First-principles data

r2SCAN (on a learned potential's structures, which DFT didn't relax again where its forces were small, with any size correction from that potential's own relaxations) predicts that LaSnSbO6 in P312, no. 149 (remark: here with no correction for the supercell's size) has an interstitial Cu migration barrier along the lowest-energy path of 0.326 eV.
a hydrogen-like model (on r2SCAN+rVV10's band mass) gives a Zn substitutional on As in As2Te2Se in R-3m, no. 166 (remark: a hydrogen-like estimate) an acceptor charge transition level referenced to the VBM of 0.00 eV and an ionisation energy of the defect's deepest level with respect to the closer band edge of 0.00 eV.
r2SCAN+rVV10 gives CaSbF5 in Cmcm a density of 4.51 g/cm^3, a signed distance to the hull of all other phases (positive above) of 1 meV per atom and a cohesive energy of 4.62 eV/atom.
r2SCAN+rVV10 gives MgB4 in Pnma, no. 62 a B_0 of 166 GPa.
r2SCAN+D4 predicts that the (0001) face of As4S3 in R-3m, no. 166 (remark: perhaps lowered by a distortion) has a surface formation energy of 0.32 J/m².
an estimate of Ce³⁺'s light (r2SCAN+U ΔSCF and a learned potential's force constants) gives orthorhombic Gd2Si2O7 in Pnma, no. 62 an estimated Ce³⁺ Stokes shift of 0.34 eV and an estimated spectral width of each of the two luminescence bands of trivalent cerium at 300 K of 239 meV.
DD-r2SCANH with spin-orbit coupling gives chalcopyrite CuAlTe2 an energy by which the lowest direct gap exceeds the band gap with the DD-r2SCANH functional of 0.00 eV.
r2SCAN+rVV10 gives a neutral vacancy on the Zn sublattice in ZnBeO2 in Pna2_1, no. 33 a vacancy-induced change in total magnetic moment of 2 μB.
When CuMn2O4 (Fd-3m) is measured, the density is 5270 kg/m³. r2SCAN gives tetragonal spinel CuMn2O4 a density of 5.50 g/cm^3, a signed distance to the hull of all other phases (positive above) of 28 meV per atom, a cohesive energy of 4.81 eV/atom and an electronic density of states at the Fermi level N(E_F) of 0.47 per eV per atom.
an optimally tuned hybrid (PBE-based) predicts that C6O2F4 in P21/c has a calculated optimally tuned hybrid-functional separation between the lowest direct gap and the fundamental gap of 0.05 eV, a tuned SR EXX fraction of 45.4 % and a WF spread Ω for the orbital used to tune the hybrid of 3.25 Å².
r2SCAN predicts that the (201) surface of W3Al2GeSi3 in C2 has a surface formation energy of 2.10 J/m².
r2SCAN predicts that Pd5Pt5Al2 in C2/m, no. 12 has a B_0 of 213 GPa.
r2SCAN gives Tl2HgSiTe4 in I-42m, no. 121 a magnetization M of 0.00 μB per atom.
r2SCAN predicts that NiIr3Sb8 in P2/m, no. 10 has a volume per atom of 22.4 A^3/atom.
r2SCAN gives MnPt6Sb in Fm-3m, no. 225 a ΔE_f of -0.35 eV/atom.
HSE06 predicts that RbTlO in C2/m has a calculated VBM–CBM gap of 1.98 eV.